Computed values

Formula & Space group & Method & Remark & Net magnetic moment [μB/atom] \\
\hline
Ba$_4$O$_3$ & R$\bar{3}$m & vdW-DF3-opt2 & - & 0.00 \\
DyYO$_3$ & C2 & DFT (r2SCAN) & 4f moments left out & 0.00 \\
RbNi$_4$Sb$_2$ & R$\bar{3}$m & DFT (r2SCAN) & - & 0.00 \\
Tm$_4$NiHg & F$\bar{4}$3m & DFT (r2SCAN) & 4f moments left out & 0.00 \\
Ce$_6$VO$_{12}$ & R$\bar{3}$ & DFT (r2SCAN) & - & 0.26 \\
CaZrTi$_2$O$_7$ & P$\bar{1}$ & r²SCAN+rVV10 & - & 0.00 \\
alpha-PbO2-type SnO$_2$ & Pbcn & hybrid DFT (HSE06) & - & 0.00 \\
RhPBr$_2$ & C2/m & HSE06+D3 & - & 0.00 \\